Simulation summary

InGaZnO₄ (amorphous, low density, 5.24 g/cm³), In atom (neighbours O at 1.98, 2.06, 2.11 and 2.20 Å; nearest metal Ga at 3.34 Å; 4.55 Å from the defect) at an O vacancy (charge +1; the missing O was bonded to 2 Ga and 2 Zn; nearest metals Ga at 1.7 Å, Ga at 1.9 Å, Zn at 2.5 Å, Zn at 3.3 Å and Zn at 3.7 Å) / LAK on r²SCAN geometries (remark: a learned potential made the glass; this form is never the stable one in HSE06) / local s spin magnetization inside the PAW sphere: 0.002 electrons / α minus β p-electron population in the atom's PAW sphere: 0.001 electrons / d spin density integrated over the atom's PAW sphere: 0.000 electrons